Relaxed structures from a DFT study of these cases:
- solid Fe(C9H10BN6)2 (C9H10BN6 has SMILES c1cnn([BH-](n2cccn2)n2cccn2)c1); molecular crystal
- gaseous Fe(C9H10BN6)2 (C9H10BN6 has SMILES c1cnn([BH-](n2cccn2)n2cccn2)c1)

They can include metastable forms, forms that only their symmetry keeps from distorting, and reference structures, such as a clean host or a free molecule. Many lattices were held, and may come from another functional.

The crystal (Fe(C9H10BN6)2), relaxed in rev-vdW-DF2 with the lattice free:
{"group": "P2_1/c", "cell": {"a": 9.917, "b": 16.657, "c": 15.177, "beta": 124.03}, "sites": [["B", "4e", 0.2289, 0.1865, 0.0328], ["B", "4e", 0.3905, 0.0031, 0.7935], ["C", "4e", 0.0023, 0.6278, 0.0554], ["C", "4e", 0.0198, 0.1202, 0.6752], ["C", "4e", 0.0246, 0.5612, 0.7793], ["C", "4e", 0.0292, 0.745, 0.133], ["C", "4e", 0.1002, 0.6697, 0.1517], ["C", "4e", 0.1088, 0.0102, 0.7745], ["C", "4e", 0.1861, 0.109, 0.1679], ["C", "4e", 0.191, 0.1323, 0.2576], ["C", "4e", 0.2411, 0.213, 0.2744], ["C", "4e", 0.2506, 0.6374, 0.5418], ["C", "4e", 0.3283, 0.5647, 0.554], ["C", "4e", 0.3506, 0.0272, 0.5426], ["C", "4e", 0.3647, 0.6833, 0.6307], ["C", "4e", 0.37, 0.7431, 0.9086], ["C", "4e", 0.3934, 0.5545, 0.056], ["C", "4e", 0.4128, 0.5762, 0.1509], ["C", "4e", 0.4144, 0.6874, 0.8596], ["C", "4e", 0.4946, 0.7005, 0.4547], ["Fe", "4e", 0.3065, 0.1582, 0.6628], ["H", "4e", 0.0141, 0.5668, 0.035], ["H", "4e", 0.0483, 0.6712, 0.8749], ["H", "4e", 0.0617, 0.7027, 0.6839], ["H", "4e", 0.1282, 0.5447, 0.3188], ["H", "4e", 0.1285, 0.6549, 0.4774], ["H", "4e", 0.1393, 0.5554, 0.7863], ["H", "4e", 0.1565, 0.0518, 0.1264], ["H", "4e", 0.1624, 0.0964, 0.3047], ["H", "4e", 0.1979, 0.1258, 0.9812], ["H", "4e", 0.208, 0.6485, 0.2252], ["H", "4e", 0.2613, 0.2457, 0.8361], ["H", "4e", 0.2624, 0.7431, 0.9105], ["H", "4e", 0.2882, 0.5107, 0.5055], ["H", "4e", 0.3253, 0.0683, 0.4795], ["H", "4e", 0.3526, 0.7435, 0.6528], ["H", "4e", 0.3529, 0.6335, 0.8143], ["H", "4e", 0.4093, 0.5927, 0.0046], ["H", "4e", 0.4229, 0.5576, 0.3449], ["H", "4e", 0.4488, 0.6326, 0.1941], ["H", "4e", 0.4878, 0.1469, 0.9991], ["N", "4e", 0.1025, 0.2471, 0.4687], ["N", "4e", 0.1206, 0.175, 0.5172], ["N", "4e", 0.1708, 0.1059, 0.7002], ["N", "4e", 0.2249, 0.0381, 0.7614], ["N", "4e", 0.2307, 0.1728, 0.134], ["N", "4e", 0.2638, 0.2373, 0.199], ["N", "4e", 0.3449, 0.0533, 0.6243], ["N", "4e", 0.3821, 0.5109, 0.1902], ["N", "4e", 0.3951, 0.2219, 0.067], ["N", "4e", 0.4428, 0.2087, 0.6247], ["N", "4e", 0.4795, 0.5684, 0.6449], ["N", "4e", 0.4977, 0.1409, 0.8066]]}
